[r2SCAN+rVV10] Ag2Sb2MnSe6 (space group C2/m): mean density of states in a window of roughly ±0.4 eV centred on EF = 0.380 states/eV per atom, spin polarization around the Fermi energy = 35.22 %, maximum spin magnetic moment on a single atom = 4.280 Bohr magnetons
[TM] YTiNbIr2 (space group I-4m2): mean density of states in a window of roughly ±0.2 eV centred on EF = 0.696 states/eV per atom
[PBEsol] ZrAu2Al (space group Fm-3m): isotropic Poisson ratio (VRH) = 0.426, longitudinal acoustic velocity (polycrystalline average) = 3.935 km s⁻¹, shear sound speed (polycrystalline) = 1.414 km s⁻¹, elastic Debye temperature θD = 183.3 K
[rVV10] Mo4Se2TeS5 (space group Cm), fixed Zr4Se2TeS5 cell: mean density of states in a window of roughly ±0.4 eV centred on EF = 0.754 states/eV per atom